Calculated properties

Au1 Rh1 Zr1 (I4mm), copper substituting for rhodium (Cu$_{Rh}$), sublattice concentration 1/9 by vdW-DF3-opt1 (remark: doubtful: it includes the strain energy of another functional's geometry) -> energy of substitution 0.28 eV